Computed values

When Mo2CH in No. 166 (spin-orbit: if heavy) is calculated with r2SCAN with the coupling to phonons, the Sommerfeld coefficient γ in r2SCAN, with any correction for spin-orbit coupling is 7.61 mJ/(mol K²).

We ran r2SCAN+DMFT at 600 K with a fixed double counting on ErFeC in No. 131 and found that its resistivity's change with a tenth of the assumed scattering rate is 35 % and its paramagnet's electronic thermal conductivity at 600 K by DMFT is 11.7 W/(m K).

When NaAgIn2Se4 in No. 10 is calculated with Boltzmann equation in r2SCAN+rVV10, the share of the lattice thermal conductivity that is tunnelling between modes at 300 K by the Boltzmann equation in r2SCAN is 36.74 %, the ratio of the best direction's lattice thermal conductivity to the worst's at 300 K by the Boltzmann equation in r2SCAN is 1.65, the lattice thermal conductivity in its worst direction at 300 K by the Boltzmann equation in r2SCAN is 0.66 W/(m K), the mean width of the phonons, as a share of their frequency, at 300 K by the Boltzmann equation in r2SCAN is 7.61 % and the mean lattice thermal conductivity at 300 K by the Boltzmann equation in r2SCAN is 0.88 W/(m K).

When NiW2S6 in No. 164 is calculated with r2SCAN+rVV10, the density is 6.41 g/cm³, the energy above competing phases is 53 meV/atom and the cohesive energy is 5.17 eV/atom.